Within r2SCAN meta-GGA, KAc(SO4)2 [P-1] is found to have an electron effective mass of 0.52 mₑ.
C16H12ClNO3 [P-1] was studied in r²SCAN+rVV10, where its electron effective mass equals 10.00 mₑ.